{"compound": "β-trisilicon tetranitride", "system": "P63 before optimization", "method": "PBE+D3(BJ)", "energy difference ΔE with respect to the P63/m phase [meV atom⁻¹]": 0.00}